First-principles data

We ran transition-state theory on r2SCAN+rVV10 on the reaction [C4H9S]* + Mo(NMe2)4 → NMe2* + [C4H9S]Mo(NMe2)3 (Mo(NMe2)4 = tetrakis(dimethylamido)molybdenum) at a full inhibitor layer of butanethiol (bound by BuSH → C4H9S* + ½ H2; 5.6 per nm²), less one molecule per cell, on clean (100)-oriented TiN surface (1.78 nm² supercell, gas pressure 10 Pa) (remark: not checked against measurements; from a constrained structure, not a true saddle; its electronic state is in doubt; the final products' energy is unknown; the reference layer relaxed to a lower form; with estimated vibrations) and found that its log10 of the net rate per site in s⁻¹, ignoring competing reactions (150 °C) is -43.6, its log10 of the net rate per site in s⁻¹, ignoring competing reactions (250 °C) is -36.6 and its log10 of the net rate per site in s⁻¹, ignoring competing reactions (350 °C) is -31.8.
When the ligand transfer F* + BCl3 → Cl* + BFCl2, which hands Cl to the added Al atom (originally bonded to 5 F; already with 2 Cl in place of as many F) on α-AlF$_{3}$(01-12) with a single AlF$_{3}$ ad-unit (1.92 nm² supercell) is calculated with transition-state theory on ωB97M-V//r2SCAN+rVV10 (remark: r2SCAN+rVV10 missed its lab check on barriers; a higher saddle may lie on the way; the barrier may be largely the molecule's release from another site), the log10 of the rate of crossing the barrier in s⁻¹ (from the gas at 1 Torr, per free site, 250 °C) is -3.8, the log10 of the rate of crossing the barrier in s⁻¹ (from the gas at 1 Torr, per free site, 350 °C) is -3.0, the log10 of the rate constant of crossing the barrier in s⁻¹ (from the adsorbed state, 150 °C) is -5.1, the log10 of the rate constant of crossing the barrier in s⁻¹ (from the adsorbed state, 250 °C) is -1.6 and the log10 of the rate constant of crossing the barrier in s⁻¹ (from the adsorbed state, 350 °C) is 0.8.
We ran r²SCAN on cubic OsAl (Pm-3m) (remark: not checked against measurements) and found that its share of the Fermi surface area (open sheets) is 36 % and its share of the Fermi surface area (closed hole pockets) is 65 %.
We ran r2SCAN+rVV10 on Hf$_{0.5}$Zr$_{0.5}$O$_{2}$:Sr (Pca2₁, 3.12% cation-site substitution, 1.56% of O sites vacant for charge balance) (film orientation (111), 0% biaxial strain, Zr$_{16}$Hf$_{15}$SrO$_{63}$ simulation cell, one quasi-random structure) and found that its mean Born effective charge of Sr is 2.65 e, its mean Born effective charge of Hf is 5.23 e, its mean Born effective charge of Zr is 5.30 e and its mean Born effective charge of O is -2.63 e.